Computed values

| crystal | system | functional | remark | energy of the proposed path's top relative to the gas-phase reactant [eV] |
|---|---|---|---|---|
| elementary step SiH3CH3* → CH3* + SiH3* over the Si termination of CoSi2(111) in the presence of preadsorbed chlorine (9.9 atoms/nm²) | in-plane cell area 1.12 nm² | rev-vdW-DF2 | this method missed its lab check on clean surfaces' barriers; the layer has a lower arrangement that the search missed; the surface itself rearranges; may include a further rebuilding of the surface; no saddle, and the path may rise further | 3.28 |
| reaction AlH3(N(CH3)3)* → AlH3* + N(CH3)3* on Al-terminated γ-TiAl(110) precovered with 6.6 I per nm² | in-plane cell area 1.37 nm² | rev-vdW-DF2 | this method missed its lab check on clean surfaces' barriers; the surface itself rearranges; the layer rearranges into a higher form than its reference, and a lower one may exist; may include a further rebuilding of the surface; any barrier to entering the layer is left out; no saddle, and the path may rise further | 0.08 |
| the reaction SiCl4* → SiCl3* + Cl* on Si-terminated Mo3Si(110) precovered with 14.8 F per nm² | 1.35 nm² cell | rev-vdW-DF2 | this method missed its lab check on clean surfaces' barriers; the layer has a lower arrangement that the search missed; the barrier may be too high, as the path starts above the reactants' lowest state; the surface itself rearranges; the layer rearranges into a higher form than its reference, and a lower one may exist; may include a further rebuilding of the surface; no saddle was found on the path | 1.86 |
| scission of surface-bound Al(CH3)3 into surface-bound Al(CH3)2 and CH3 on Ru(10-15) predosed with Al to 5.9 atoms/nm² | in-plane cell area 1.35 nm² | r2SCAN+rVV10//rev-vdW-DF2 | the same calculation in rev-vdW-DF2 missed its lab check on clean surfaces' barriers; no saddle, as the path falls straight to the products; further bonds break past the saddle | -2.16 |
| dissociation of adsorbed SiH3N(CH3)2 into adsorbed SiH2N(CH3)2 and H on the I-covered, Si-terminated NbSi2(10-12) surface (5.2 I nm⁻²) | in-plane cell area 1.53 nm² | r2SCAN+rVV10//rev-vdW-DF2 | the same calculation in rev-vdW-DF2 missed its lab check on clean surfaces' barriers; the surface itself rearranges; the layer rearranges into a higher form than its reference, and a lower one may exist; any barrier to entering the layer is left out; no saddle, as the path falls straight to the products | -0.62 |
| dissociation of adsorbed SiH3CH3 into adsorbed SiH2CH3 and H on the I-covered, Si-terminated TaSi2(10-12) surface (6.5 I nm⁻²) | in-plane cell area 1.53 nm² | rev-vdW-DF2 | this method missed its lab check on clean surfaces' barriers; the barrier may be far too high, as the path may not begin at the reactant's lowest pose; the surface itself rearranges; the layer rearranges into a higher form than its reference, and a lower one may exist; the search may have missed a lower arrangement of the layer; the barrier may be far too high, as the top wasn't joined to the reactant; getting through the layer probably has a higher barrier; no saddle, as the path falls straight to the products | 0.89 |
| the reaction MoO2Br2* → MoO2Br* + Br* on Si-terminated tetragonal MoSi2(112) precovered with 6.5 Br per nm² | 1.24 nm² cell | RPBE//rev-vdW-DF2 | the layer has a lower arrangement that the search missed; the surface itself rearranges; no saddle, and the path may rise further | 1.51 |
| fragmentation of adsorbed Al(C2H5)3 into Al(C2H5)2 and C2H5 adspecies on Al-terminated Ni2Al3(10-11) | - | optB88-vdW//rev-vdW-DF2 | the same calculation in rev-vdW-DF2 missed its lab check; no saddle, as the path falls straight to the products; a reactant or product has no intact minimum | -1.57 |
| the reaction AlH3(N(CH3)3)* → AlH3* + N(CH3)3* on Al/Ir-terminated IrAl(110) precovered with 15.6 Ir per nm² | 1.02 nm² cell | RPBE//rev-vdW-DF2 | no saddle, and the path may rise further | -1.66 |
| reaction Si2Cl6* → 2 SiCl3* on Co/Si-terminated CoSi(100) precovered with 1.9 (EtCp) per nm² | in-plane cell area 1.56 nm² | RPBE//rev-vdW-DF2 | the barrier may be far too high, as the top wasn't joined to the reactant; no saddle, as the path falls straight to the products | 2.23 |
| decomposition of surface-bound MoO2Cl2 to surface-bound MoOCl2 and O on Mo(321) with 12.6 coadsorbed NH per nm² | in-plane cell area 1.11 nm² | r2SCAN+rVV10//rev-vdW-DF2 | the same calculation in rev-vdW-DF2 missed its lab check on clean surfaces' barriers; the barrier may be far too high, as the path may not begin at the reactant's lowest pose; the layer rearranges into a higher form than its reference, and a lower one may exist; the barrier may be far too high, as the top wasn't joined to the reactant; no saddle, as the path falls straight to the products | -3.30 |
| decomposition of adsorbed Zn(C2H5)2 to adsorbed Zn(C2H5) and adsorbed C2H5 on the Co(0001) surface | - | rev-vdW-DF2 | this method missed its lab check; it probably has a faster way to split; no saddle, as the path falls straight to the products; a reactant or product has no intact minimum | -0.81 |